Simulation summary

IrCo (space group P-6m2), (11-20)-oriented surface, d_slab = 5.3 Å by HSE06 hybrid DFT → DOS within ~0.2 eV of EF 0.399 states/eV per atom, spin polarisation near the Fermi level -35.03 %, highest spin magnetic moment among all atomic sites 2.319 μB
In2AlBSb4 (space group Cm), (010) surface, 6.4 Å film by DFT (PBEsol) → DOS within ~0.2 eV of EF 0.381 states/eV per atom
Ta3W2Mo2 (space group P-1), (100)-oriented surface, d_slab = 8.1 Å by DFT (PBEsol) → DOS within ~0.2 eV of EF 0.799 states/eV per atom
HgGeSe (space group P3m1) by r2SCAN meta-GGA → DOS within ~0.2 eV of EF 0.213 states/eV per atom, average Fermi velocity 7.629 10⁵ m/s